{"compound": "gas-phase silylation reaction CoCl₂ + SiH₂Cl₂ → Co(SiHCl₂)Cl + HCl", "method": "PBE0-D3(BJ)//ωB97X-D3(BJ)", "remark": "not checked against measurements; the saddle lies below the separated products", "transition-state enthalpy relative to the free reactants at 298 K for the quartet pathway [kJ mol⁻¹]": 124.3}